First-principles data

r2SCAN with HSE06 band edges run on tetragonal perovskite lead titanium oxide, Hf-on-Pb substitution (remark: a further charge may be stable) finished: highest stable defect charge state = 2 e, lower limit of the stable charge states = 0.00 e
r2SCAN-D4//PBE0-D3(BJ) run on the gas-phase reaction Al(Me-amd)(C2H5)2 → Al(C2H5)2 + Me-amd, Me-amd: N,N'-dimethylacetamidinate (remark: not checked against measurements) finished: enthalpy change for the reaction at 298 K = 476.5 kJ mol⁻¹
binary-encounter-Bethe (BEB) theory on Hartree-Fock orbitals with an ωB97M-V threshold run on gaseous RhF5, name: rhodium pentafluoride (remark: not checked against measurements; its ionization threshold is unsure; Hartree-Fock's electronic state may differ from DFT's) finished: maximum total EI cross section = 8.04 Å², incident electron energy at maximum ionization cross section = 129 eV
PBE0-D3(BJ)//ωB97X-D3(BJ) run on gaseous TiHF, name: fluorohydridotitanium (remark: not checked against measurements) finished: IP_vert = 7.90 eV, adiabatic ionization energy = 7.65 eV, vertical electron affinity = 0.62 eV